Computed values

crystal, system, method, remark, electronic energy of transition state 1 (tin–fluorine bond formation) referenced to the infinitely separated reactants [kJ mol⁻¹], "ΔEel of the intermediate vs. separated reactants (scissile bond intact, new non-aqua ligand on the metal) [kJ mol⁻¹]", ΔE_elec of the Sn–O bond-breaking transition state TS2 vs. separated reactants [kJ mol⁻¹]
the aqueous cleavage of the Sn-O bond of Sn(OH)3-OSn(OH)3 (a cluster model of SnO2) by F⁻, "4 further explicit waters, etchant at 1 mol/L, a path on which the metal first binds the new group", ωB97M-V/SMD//B3LYP-D4, "this method missed its lab check; includes the metal's uptake of water; the metal may hold too few waters; forms with a further bridge, which can be much lower, were left out", -154.6, -219.2, -166.2